Calculated properties

| Compound | System | Functional | Remark | Result |
|---|---|---|---|---|
| chlorine abstraction from CpTiCl3* by Al(CH3)2Cl* to yield CpTiCl2* and Al(CH3)2Cl2* on the Al-terminated (110) surface of γ-TiAl | - | rev-vdW-DF2 | this method missed its lab check; the program warned about an electronic state; a lower minimum lies just before the saddle; only an estimate, as no saddle converged; further bonds break past the saddle | activation barrier with respect to the separately adsorbed reactants 0.11 eV |
| bare Co(0001) surface | reaction MoF6 → MoF5* + F* (dissociative adsorption), 0.84 nm² simulation cell | rev-vdW-DF2//r2SCAN+rVV10 | not checked against measurements | precursor-state adsorption energy before reaction (negative = bound) -1.21 eV; reaction energy relative to the separated reactants -1.28 eV; reaction energy at the most stable site found, from separated reactants to product -1.06 eV |
| a-C:H with 36 at.% H (modeled as C96H54) | one CH4 molecule | PBE0-D3(BJ) on r2SCAN+rVV10 geometries | not checked against measurements; the glass is a bond-switching model; in some cells a lower path may be missing | gas permeation barrier, taken as the maximum insertion energy along the easiest path through the glass with respect to the free gas (median of 5 supercells) 2.33 eV; median migration energy E_m of 5 model cells (deepest site to the peak of the lowest-barrier path across the glass) 2.41 eV |
| slab of Ge(111) whose top-layer atoms are each capped with one H | etch step (*Ge)3GeH + HBr(g) → (*Ge)3GeBr + H2(g) (HBr replacing H), lateral cell size: 1.25 nm² | HSE06-D3(BJ)//r2SCAN+rVV10 with a ωB97M-V cluster correction | r2SCAN+rVV10 missed its lab check on barriers | E_a (from the adsorbed state) 1.18 eV; saddle-point energy relative to the separated-reactant asymptote 1.04 eV; E_a,rev (from adsorbed products) 1.99 eV; effective barrier (largest energy rise from an earlier to a later state along the pathway, including desorption) 1.18 eV |
| gas-phase ion-pair formation e⁻ + MgCpBr → MgCp⁺ + Br⁻ + e⁻ | - | ωB97M-V//ωB97X-D3(BJ) | not checked against measurements | thermochemical threshold at 0 K 7.51 eV |
| gaseous MnI(CO)2⁻ | quartet, anion of: dicarbonyliodomanganese | ωB97X-D3(BJ) | - | Hirshfeld partial charge on manganese 0.01 e; Hirshfeld partial charge on iodine -0.45 e; Hirshfeld charge per carbonyl ligand -0.28 e; spin population (Hirshfeld) of the manganese atom 3.54; spin population (Hirshfeld) of the iodine atom 0.09; Hirshfeld spin per CO -0.32 |
| gas-phase dissociative electron attachment e⁻ + GaMe(PH3) → Ga(PH3) + CH3⁻ | - | B2GP-PLYP-D3(BJ)//ωB97X-D3(BJ) | not checked against measurements | thermochemical threshold at 0 K 2.58 eV |
| reaction Si3H8* → SiH3SiHSiH3* + H* on Ru/Si-terminated CsCl-type RuSi(110) precovered with 1.2 dmbd per nm² | 1.7 nm² cell, dmbd: 2,3-dimethylbutadiene | optB88-vdW//rev-vdW-DF2 | the same calculation in rev-vdW-DF2 missed its lab check on clean surfaces' barriers; a bond is so stretched that an adsorbate may be little more than its pieces; an adsorbed state may be short-lived; the surface itself rearranges | E_a of the reverse step, with the products adsorbed apart as the reference 0.01 eV |
| aqueous Si(AsH2)(SiH3)(OH)-H | before any attack on the bond shown by the dash | B3LYP-D4/C-PCM | - | length of the Si–H bond to the leaving group 1.491 Å |
| vacant O site near the interface of the HfO2/SiO2 stack on the (001) face of Si | 1.3 Å into the amorphous SiO2 from interface 4, the lower (001) face of Si against SiO2, at a site bonded to 2 Si, Fermi level at the VBM of Si, against O2 molecules | DFT-r2SCAN | one site in one model; not checked against measurements | ΔH_f (q = +2) 7.09 eV; ΔH_f (q = +1) 7.03 eV; ΔH_f (q = 0) 5.72 eV |
| N on O's site in amorphous In-Ga-Zn oxide (In:Ga:Zn = 5:1:3) | at an O site originally bonded to In at 2.07 Å, Zn at 2.15 Å, In at 2.23 Å, In at 2.34 Å, Fermi level at the conduction band minimum, against ½N2 and ½O2 | DD-PBE0 | a learned potential made the glass; not checked against measurements, and a related check on crystals missed; one site in one model; may include the glass's own relaxation | charged-state formation energy (q = +1) 5.51 eV; charged-state formation energy (q = -1) 4.04 eV |
| B–O bond scission of BO* to B* + O* over the Al termination of RuAl(100) | - | harmonic transition-state theory on RPBE//rev-vdW-DF2 | - | log10 of the forward rate constant in s⁻¹ at 200 °C -7.6; log10 of the forward rate constant in s⁻¹ at 300 °C -4.1; log10 of the forward rate constant in s⁻¹ at 400 °C -1.6; log10 of the site-normalized backward rate constant in s⁻¹ at unit coverages, 300 °C 7.2 |